AsSbSeTe2 (C2, #5), pressure: 3 GPa by DFT (PBEsol) => d_max from Se to its first coordination shell 2.703 angstrom, relative change in volume ΔV/V_0 -8.902 %
α-Bi2O5Se, +4.5% biaxial strain parallel to (010) by r²SCAN+D3(BJ) => d_max from Se to its first coordination shell 1.720 angstrom, strain component in the direction normal to (010) -2.927 %
orthorhombic Bi2Se3 (Pnma), +1.5% uniaxial strain along [010] by r2SCAN meta-GGA => d_max from Se to its first coordination shell 3.222 angstrom, mean transverse strain ε_trans -0.496 %
AlGaP2Se4Te4 (P1, #1), under uniaxial strain of -0.5% in the [100] direction by HSE06 hybrid DFT => d_max from Se to its first coordination shell 2.444 angstrom, mean transverse strain ε_trans 0.143 %
Ge6Se5Te (C2/m), +1.5% uniaxial strain along [100] by r2SCAN meta-GGA => d_max from Se to its first coordination shell 3.256 angstrom, mean transverse strain ε_trans -0.413 %
Pb4SSe4Sr (Immm, #71), -1% biaxial strain parallel to (100) by HSE06 hybrid DFT => d_max from Se to its first coordination shell 3.094 angstrom, strain component in the direction normal to (100) 0.755 %
Hf4Se3Te (C2, #5), -0.8% biaxial strain parallel to (010) by r2SCAN meta-GGA => d_max from Se to its first coordination shell 2.778 angstrom, strain component in the direction normal to (010) 0.718 %
Cd2Pb4SSe4Te (C2, #5), -1.6% biaxial strain parallel to (100) by HSE06 hybrid DFT => d_max from Se to its first coordination shell 3.165 angstrom
LuNbSe4 (C2/c, #15), -1% biaxial strain parallel to (001) by r2SCAN meta-GGA => d_max from Se to its first coordination shell 2.949 angstrom, strain component in the direction normal to (001) 0.871 %
In2S3Se3Zr2 (Pm, #6), +1% biaxial strain parallel to (001) by r2SCAN meta-GGA => d_max from Se to its first coordination shell 2.802 angstrom, strain component in the direction normal to (001) -0.370 %
K2Se5 (C2/m, #12), pressure: 1 GPa by HSE06 hybrid DFT => d_max from Se to its first coordination shell 2.652 angstrom, relative change in volume ΔV/V_0 -5.118 %
HfSe8TaZr2 (P2/m, #10), under uniaxial strain of +1.6% in the [100] direction by r²SCAN+D3(BJ) => d_max from Se to its first coordination shell 2.717 angstrom, mean transverse strain ε_trans -0.292 %
Mo3S6Se2W (Imm2, #44) by r²SCAN+D3(BJ) => d_max from Se to its first coordination shell 2.524 angstrom
Ge3SSe2 (Amm2, #38) by r²SCAN+rVV10 => d_max from Se to its first coordination shell 2.756 angstrom
Cd2SSe2Zn (Cmc2_1, #36), under uniaxial strain of +1.2% in the [100] direction by HSE06 hybrid DFT => d_max from Se to its first coordination shell 2.664 angstrom, mean transverse strain ε_trans -0.406 %
MgSSeZn (P2/m, #10), pressure: 3 GPa by r2SCAN meta-GGA => d_max from Se to its first coordination shell 2.659 angstrom, relative change in volume ΔV/V_0 -3.446 %
MoSe2 (C2/m), at 0.5 GPa by r²SCAN+rVV10 => d_max from Se to its first coordination shell 2.635 angstrom, relative change in volume ΔV/V_0 -1.475 %
β-SnSe (Cmcm), at 1 GPa by r²SCAN+rVV10 => d_max from Se to its first coordination shell 2.987 angstrom, relative change in volume ΔV/V_0 -2.565 %
Na2ScBiSe2S2 (P2/m), +1% biaxial strain in the (001) plane by HSE06 hybrid DFT => d_max from Se to its first coordination shell 2.986 angstrom, strain component in the direction normal to (001) -0.722 %
SiSe2 (P21/c), -1% uniaxial strain along [010] by HSE06 hybrid DFT => d_max from Se to its first coordination shell 2.298 angstrom, mean transverse strain ε_trans 0.364 %
Ag2BaGeS3Se (P2_1, #4), -1% biaxial strain parallel to (100) by HSE06 hybrid DFT => d_max from Se to its first coordination shell 2.878 angstrom, strain component in the direction normal to (100) 1.573 %
Cd3Se3Te2Zn2 (Cm, #8), under uniaxial strain of -2.25% in the [100] direction by r2SCAN meta-GGA => d_max from Se to its first coordination shell 2.683 angstrom, mean transverse strain ε_trans 0.724 %
SeTeZr (I2_12_12_1, #24), under uniaxial strain of -0.5% in the [010] direction by HSE06 hybrid DFT => d_max from Se to its first coordination shell 2.529 angstrom, mean transverse strain ε_trans 0.102 %
CaMg5Se6 (C2/m, #12), +1.6% biaxial strain parallel to (100) by HSE06 hybrid DFT => d_max from Se to its first coordination shell 2.907 angstrom, strain component in the direction normal to (100) -0.956 %